Computed values

Compound; System; Theory; Remark; Φ_coated − Φ_uncoated [eV]
unfunctionalized TiN(100); ordered monolayer of the sulfonic acid C12H26O3S (R-SO3H → RSO3* + ½ H2, R = dodecyl), 3.2 molecules per square nanometre, with 2 in the computational cell; rev-vdW-DF2; "this kind of calculation missed its lab check; such changes were mostly too negative"; 0.93
bare W(110); ordered monolayer of the thiol C4H10S (R-SH → RS* + ½ H2, R = butyl), 3.54 molecules per nm², 1 per cell; r2SCAN+rVV10 on rev-vdW-DF2 geometries; "this kind of calculation missed its lab check; such changes were mostly too negative"; -1.86